At the CCSD(T)//ωB97X-D3(BJ) level, the unimolecular decomposition of CH₂FCHF(g) to CH₂FCF(g) and H(g) (parent molecule: 1,2-difluoroethyl radical) (remark: not checked against measurements) shows a bond dissociation energy at 0 K of 3.79 eV. At the transition-state theory on HSE06-D3(BJ)//r2SCAN+rVV10 level, the reaction [C2H3O2]H* + Hf(NMe2)4 → [C2H3O2]Hf(NMe2)3* + HNMe2 (Hf(NMe2)4 = tetrakis(dimethylamido)hafnium) at a full inhibitor layer of acetic acid (bound by AcOH + OH* → C2H3O2* + H2O; 3.9 per nm²) on a-Ta₂O₅ slab with 4.7 surface OH per nm² (10 Pa gas pressure, 1.27 nm² cell) (remark: not checked against measurements; an upper limit; one patch of a glass that a learned potential made; the slab has a lower form; with estimated vibrations) shows a log10 of the net rate per site in s⁻¹, ignoring competing reactions (150 °C) of 4.1, a log10 of the net rate per site in s⁻¹, ignoring competing reactions (250 °C) of 4.1 and a log10 of the net rate per site in s⁻¹, ignoring competing reactions (350 °C) of 4.0. At the LC-ωPBE-D3(BJ)/SMD//B3LYP-D4 level, the reaction in water of the OH⁻ anion with the silicon nitride model compound Si(OH)₃-NH₂ to break the Si–N bond (1 further explicit water, etchant at 1 mol/L, associative path) (remark: this method missed its lab check; with so few waters the separated reactants lie too high, so the etchant seems too reactive; ωB97M-V's Si-N barriers are far below those from measured etch rates) shows a Gibbs energy barrier at 25 °C (largest rise from the reactants or any minimum reached first) of 49.8 kJ/mol and a log10 of the Eyring rate per bond in s⁻¹ (25 °C, 1 mol/L of etchant) of 4.1. According to LAK on r2SCAN geometries, a Ga atom (bonded to 4 O; 2.60 Å from the defect) at interstitial H (charge -1; as a hydroxyl; nearest metals Ga at 2.5 Å, Zn at 2.6 Å, Ga at 2.6 Å, In at 2.8 Å and Ga at 3.0 Å) in amorphous InGaZnO4 (cooled at 270 K/ps) (remark: such values missed their lab check; a learned potential made the glass; metals trap two of the electrons, and in HSE06 such forms are almost never as stable as charge +1; includes a lasting rearrangement of the glass) has a quadrupole coupling C_Q of ⁷¹Ga of -18.1 MHz. According to PBEsol at r2SCAN's lattice, the Fᵢ–Fᵢ center in diamond cubic Si (Fd3̄m) (charge 0, C2h symmetry, local vibrational mode: the highest of 2 found about its light atoms) (remark: further local modes may be missing) has a harmonic wavenumber (64-site cell, one k-point) of 541 cm-1. According to PBEsol, intermetallic WRh₃ (P6₃/mmc) (remark: not checked against measurements) has a Fermi surface area summed over both spins of 30.8 Å⁻², a mean Fermi velocity of 4.21 ×10⁵ m/s and a density of states at the Fermi level of 0.772 states/(eV atom). According to PBEsol on r2SCAN+rVV10 geometries, a (100) superlattice of rutile TiO2 and HfO2 (1 and 1 cation planes in turn, stress-free, space group Cmm2, the ideal rutile cell's axes) (remark: not checked against measurements) has a mean Born effective charge of Hf along a of 6.05 e, a mean Born effective charge of Hf along b of 6.05 e, a mean Born effective charge of Hf along c of 6.20 e, a mean Born effective charge of Ti along a of 5.34 e, a mean Born effective charge of Ti along b of 5.34 e and a mean Born effective charge of Ti along c of 6.05 e. At the r2SCAN ΔSCF on r2SCAN+rVV10 geometries level, a Hf atom (bonded to 4 N, and to O of the surface) of intact adsorbed Hf(NEtMe)4 on dried a-SiO₂ with strained, exposed Si atoms and 1.4 free OH groups per nm² (θ = 0.69 nm⁻²) (remark: its lab check passed, but had no case like this; one small patch, and a learned potential made the glass; the surface is metastable, as it has a lower form; its calibration, in a metal, may not carry over; at best metastable, as a reacted form is lower; less sure for a transition metal in a compound) shows a core-level Hf 4f7/2 binding energy (from the vacuum level of the adsorbate-free surface, calibrated to one measured line) of 21.58 eV. According to r2SCAN+rVV10, a full inhibitor layer of butylphosphonic acid (bound by BuPO3H2 → PC4H10O3* + ½ H2) on TiN(100) (clean surface) (surface cell area 1.78 nm², 5.6 molecules nm⁻²) (remark: its electronic state is in doubt) has a mean length of the O-Ti bonds to the surface of 2.04 Å, a mean Bader charge of a molecule's largest adsorbed fragment of -0.69 e and a change in the cell's dipole moment from the uninhibited surface (positive if its positive end points outward) of -0.45 e Å. At the rev-vdW-DF2 level, the reaction CH3NH2* → CH2NH2* + H* on Si-terminated tetragonal MoSi2(112) (remark: this method missed its lab check; the barrier may be too low, as DFT didn't follow the whole path) shows an activation barrier from the adsorbed reactant of 1.69 eV and an energy of the transition state relative to the gas-phase reactant of 0.43 eV. According to ωB97M-V//ωB97X-D3(BJ), the gas-phase dissociation Ru(C6H6)(chd)⁺ → Ru(chd) + C6H6⁺ (chd: 1,3-cyclohexadiene) (remark: not checked against measurements) has a dissociation energy at 0 K of 5.95 eV. According to harmonic transition-state theory on RPBE//rev-vdW-DF2, the reaction Ru(dmbd)(CO)3* + O* → Ru(CH3C(CH)C(CH2)CH3)(CO)3* + OH* on Ru(10-11) (dmbd: 2,3-dimethylbutadiene) has a log10 of the forward rate constant in s⁻¹ (200 °C, per site at unit coverages) of -2.1, a log10 of the forward rate constant in s⁻¹ (300 °C, per site at unit coverages) of 0.7, a log10 of the forward rate constant in s⁻¹ (400 °C, per site at unit coverages) of 2.7 and a log10 of the backward rate constant in s⁻¹ (300 °C, per site at unit coverages) of -0.7. According to LAK on r2SCAN geometries, an O atom (bonded to 3 In; 2.87 Å from the defect) at interstitial H (charge -1; as H on metal; nearest metals In at 1.9 Å, In at 2.2 Å, In at 2.5 Å, In at 3.4 Å and In at 3.6 Å) in amorphous In-Ga-Zn oxide (In:Ga:Zn = 10:1:1) (remark: such values missed their lab check; a learned potential made the glass; usually not the lowest form at this charge; includes a lasting rearrangement of the glass) has a quadrupole coupling C_Q of ¹⁷O of 5.25 MHz. At the HSE06 level, interstitial O in amorphous In-Ga-Zn oxide (In:Ga:Zn = 1:2:1) (at a site where it rests at charge 0 as a peroxide ion, with O bonded to Ga at 1.93 Å, Zn at 2.11 Å, and O bonded to Ga at 1.93 Å, In at 2.23 Å) (remark: a learned potential made the glass; not checked against measurements, and a related check on crystals missed; a single hole may be bound too weakly; one site in one model) shows a transition level below conduction band (0/-1) of 1.01 eV, a transition level below conduction band (-1/-2) of 1.28 eV, a transition level above valence band (0/-1) of 1.74 eV and a transition level above valence band (-1/-2) of 1.47 eV. According to harmonic transition-state theory on rev-vdW-DF2, WOCl* → WCl* + O* on the Si-terminated tetragonal WSi₂(112) surface (remark: this method missed its lab check on barriers; a much lower path may exist) has a log10 of the forward rate constant in s⁻¹ (200 °C) of -0.4, a log10 of the forward rate constant in s⁻¹ (300 °C) of 2.0 and a log10 of the forward rate constant in s⁻¹ (400 °C) of 3.6. According to transition-state theory on r2SCAN+rVV10, the reaction Mg-O + H2O → Mg-OH + H-O of one molecule with one Mg-O bond in amorphous MgSiO3 (at one 1.91 Å bond picked for a low transition state, with the attacked Mg bonded to 5 O, and the leaving O to 1 Si and 2 Mg at angles of 88° and 170° to the bond) (remark: not checked against measurements; a learned potential made the glass; other bonds change too; includes the molecule's move from another atom, where it may react more easily; the attacked bond doesn't fully break; no tunnelling or back reaction) has a log10 of the prefactor in s⁻¹ (including the zero-point term, 25 °C) of 13.5, a log10 of the prefactor in s⁻¹ (including the zero-point term, 400 °C) of 13.3 and a log10 of the prefactor in s⁻¹ (including the zero-point term, 900 °C) of 13.3. At the HSE06 level, Hᵢ in ferroelectric LiTaO₃ (R3c) (remark: a lower state may be missing; the host's gap is unsure) shows a transition level above valence band (+1/-1) of 4.71 eV and a transition level below conduction band (+1/-1) of 0.78 eV. At the ωB97M-V//ωB97X-D3(BJ) level, neutral loss of OH on electron ionization of gaseous GaF(OH) (products: GaF⁺ + OH + 2 e⁻) (remark: not checked against measurements) shows a thermochemical threshold energy at 0 K of 12.43 eV. According to transition-state theory on ωB97M(2)//PBE0-D3(BJ), the gas-phase reaction Ti(nPr)(OMe)3 → TiH(OMe)3 + propene (remark: not checked against measurements) has a log10 of the high-pressure rate constant in s⁻¹ (200 °C) of -3.8, a log10 of the high-pressure rate constant in s⁻¹ (300 °C) of -0.9 and a log10 of the high-pressure rate constant in s⁻¹ (400 °C) of 1.2. According to HSE06 + Boltzmann transport with a constant relaxation time, Zr2Ga3 (Fdd2) (r2SCAN structure, axes c < a < b) (remark: the same calculation in r2SCAN missed its lab check on Hall coefficients for a constant mean free path) has an ordinary weak-field Hall coefficient at 295 K (negative if electron-like) (field along a) of 1.54 ×10⁻¹⁰ m³/C, an ordinary weak-field Hall coefficient at 295 K (negative if electron-like) (field along b) of 0.360 ×10⁻¹⁰ m³/C, an ordinary weak-field Hall coefficient at 295 K (negative if electron-like) (field along c) of 5.92 ×10⁻¹⁰ m³/C and an ordinary weak-field Hall coefficient at 295 K (negative if electron-like) (averaged over directions) of 2.61 ×10⁻¹⁰ m³/C. According to rev-vdW-DF2 on r2SCAN+rVV10 geometries, one H2 molecule in amorphous Nb2O5 (at one cell's lowest site, centred 2.46 Å from the nearest atom of the undisturbed glass, closest contact H to Nb 2.46 Å) (remark: not checked against measurements; a learned potential made the glass) has a solution energy (from the free gas, negative if bound) of -0.11 eV. According to rev-vdW-DF2, Al(CH3CH(CH2)CH3)2(CH3O) adsorbed on Al-terminated Al3Ta(110) (remark: a bond is so stretched that an adsorbate may be little more than its pieces; some starts fell apart, so it may be short-lived) has a Al-O bond length within the adsorbate of 1.87 Å and a C-O bond length within the adsorbate of 1.43 Å. According to r2SCAN+rVV10, HfO₂(1̄11) (monoclinic, chlorinated, terminal Cl 2.3/nm², bridging Cl 6.9/nm²) (lateral cell area: 1.31 nm²) (remark: includes the strain of a crowded layer) has a highest occupied level of the slab (relative to vacuum) of -7.85 eV and a lowest unoccupied level of the slab (relative to vacuum) of -4.20 eV. According to B2GP-PLYP-D3(BJ)//ωB97X-D3(BJ), the gas-phase dissociative ionization e⁻ + InF2 → InF + F⁺ + 2 e⁻ (remark: not checked against measurements) has a thermochemical threshold energy at 0 K of 19.83 eV. At the B2GP-PLYP-D3(BJ)//ωB97X-D3(BJ) level, gaseous RuCl2Br⁺ (triplet, cation of: bromodichlororuthenium) (remark: a ground state's spin is unsure) shows an electronic energy of the quintet relative to the triplet of 0.14 eV. At the PBEsol on HSE06 geometries level, interstitial H (charge +1; 1.3 Å into the amorphous SiO2 from the interface; nearest its centre are H at 0.0 Å, O at 1.0 Å and O at 1.9 Å) in a stack of SiO2 on Si(110) (remark: atoms' shifts narrowly missed their lab check; one small model of the interface) shows an initial-state O 1s binding-energy shift caused by the defect (one atom 1.0 Å from the defect's centre) of 2.74 eV, an initial-state O 1s binding-energy shift caused by the defect (one atom 1.9 Å from the defect's centre) of 1.01 eV, an initial-state Si 2p binding-energy shift caused by the defect (one atom 2.3 Å from the defect's centre) of 1.18 eV, an initial-state Si 2p binding-energy shift caused by the defect (one atom 2.5 Å from the defect's centre) of 0.92 eV, an initial-state O 1s binding-energy shift caused by the defect (one atom 2.6 Å from the defect's centre) of 0.88 eV and an initial-state O 1s binding-energy shift caused by the defect (one atom 2.7 Å from the defect's centre) of 0.48 eV. According to r2SCAN+rVV10//rev-vdW-DF2, the reaction Ir(Cp)* + O* → Ir(cyclo[CCHCHCHCH])* + OH* on Ir(211) (remark: the same calculation in rev-vdW-DF2 missed its lab check) has an activation barrier from the separately adsorbed reactants of 1.12 eV. At the transition-state theory on PBE0-D3(BJ) with Lindemann falloff level, the gas-phase reaction SiCl3N(C(CH3)(NCH(CH3)2))(CH(CH3)2) → CH3CH(CH3)NC(CH3)NC(CH3)CH3 + SiHCl3 (remark: the same calculation in ωB97M-V missed its lab check on main-group rates) shows a log10 of the rate constant in s⁻¹ (300 °C, in 100 Pa of N2) of -6.5. According to HISS, O-vacancy defect near the interface of an amorphous HfO₂ film on amorphous In₂O₃ (site in the amorphous In₂O₃ film, 6.5 Å off interface 2, CN = 4 (In)) (remark: one site in one model; shallow levels aren't counted; a lower structure may be missing) has a stable charge across the gap of amorphous In2O3 of 2 e. At the r2SCAN level, an excess Ru atom in non-crystalline W₃₆Si₁₄N₅₀ (starting positions at the largest voids, after relaxation, mean over sites) (remark: this method missed its lab check; a learned potential made the glass; the glass settled further at some sites; single hops understate the barrier to diffusion) shows a barrier of the easiest single hop of 1.05 eV and a solution energy at the easiest hop's saddle (against bulk Ru) of 1.90 eV. According to ωB97M-V//r2SCAN+rVV10, the reaction Mo(CO)6 → Mo(CO)5* + CO at a full inhibitor layer of (dimethylamino)trimethylsilane (bound by SiMe3(NMe2) + H* → SiC3H9* + C2H7N; 2.7 per nm²) on amorphous Al2O3 with 7.2 OH per nm² (1.11 nm² cell) (remark: not checked against measurements; one patch of a glass that a learned potential made; the separated products may be too high; the slab has a lower form) has a reaction energy (from the separated reactants to the separated products) of 1.27 eV. At the r2SCAN level, a Ga atom (neighbours O at 1.84, 1.84 and 1.85 Å; H at 1.73 Å; nearest metal Zn at 2.78 Å; 1.73 Å from the defect) at an O vacancy holding one H (charge 0; as H on metal; the missing O was bonded to 2 Ga and 1 Zn; nearest metals Ga at 1.9 Å, Ga at 2.0 Å, Ga at 2.5 Å, Zn at 2.5 Å and Zn at 3.1 Å) in a-Ga-Zn-O (cation ratio Ga:Zn = 1:5) (remark: not checked against measurements; a learned potential made the glass; this method's Ga and In couplings were 30 to 70% too small in two measured radicals; the isotropic part lacks core polarization; this form is never the stable one in HSE06) shows an isotropic ⁶⁹Ga hyperfine coupling of 38.6 MHz, a principal ⁶⁹Ga hyperfine value (smallest in size) of 35.3 MHz, a principal ⁶⁹Ga hyperfine value (middle in size) of 36.0 MHz and a principal ⁶⁹Ga hyperfine value (largest in size) of 44.5 MHz.